With r²SCAN, we obtain for the (100) surface of RbAgHgTe2 in C2/m (20.6 Å film) an ionization potential of 4.06 eV. Calculations on a free-standing 2D crystal of PbAt2 in R-3m, No. 166 (3 monolayers) with TASK yield an ionization potential of 6.04 eV. Calculations on the (100) surface of MgZn2Te3 in I-4m2, No. 119 (thickness t = 10.9 Å) with r²SCAN yield an ionization potential of 5.61 eV. With SCAN+rVV10, we obtain for the (010) surface of MgTe in Pmmn, No. 59 (thickness t = 21.0 Å) an ionization potential of 6.01 eV. With GGA-PBEsol, we obtain for the (100) surface of NaCaClBr2 in Cmcm, No. 63 (thickness t = 4.1 Å) an ionization potential of 6.82 eV. Calculations on the (010) surface of SrMgH4 in Cmc2_1, No. 36 (thickness t = 13.3 Å) with sX-LDA yield an ionization potential of 5.39 eV. With rev-vdW-DF2, we obtain for a free-standing 2D crystal of ZrSe2Cl2 in C2/m, No. 12 (2 monolayers) an ionization potential of 5.96 eV. With r2SCAN+rVV10, we obtain for the (110) surface of Pb4SSe2Te in P4/mmm, No. 123 (thickness t = 12.3 Å) an ionization potential of 4.41 eV. With HISS, we obtain for the (100) surface of GaAl4P2As3 in I-4m2, No. 119 (thickness t = 5.9 Å) an ionization potential of 6.13 eV. With r²SCAN, we obtain for the (010) surface of TlCNS in Pbcm, No. 57 (thickness t = 10.0 Å) an ionization potential of 5.89 eV. With r2SCAN+rVV10, we obtain for the (001) surface of LiO in Pnma (6.2 Å film) an ionization potential of 4.06 eV. With HSE12, we obtain for the (110) surface of Ba2Sn3O8 in C2/m, No. 12 (thickness t = 11.4 Å) an ionization potential of 6.21 eV. With HSE06, we obtain for the (100) surface of RaCd2P2 in I4/mmm (8.5 Å film) an ionization potential of 3.78 eV. Calculations on the (001) surface of KTlCl4 in I41/a (7.5 Å film) with mBEEF yield an ionization potential of 8.30 eV. With HISS, we obtain for the (110) surface of In3As2Sb in Cmc2_1, No. 36 (thickness t = 13.0 Å) an ionization potential of 5.40 eV. Calculations on the (010) surface of RbAu2PSe4 in I222 (8.0 Å film) with HSE06 yield an ionization potential of 6.00 eV.